Computed values

Calculations on Cs2UO4 in I4/mmm with r²SCAN+rVV10 yield a ΔEf of -2.89 eV per atom. As measured, it has a formation enthalpy of -1928 kJ/mol (single crystal, 298.15 K, weighted average of three determinations, solution calorimetry).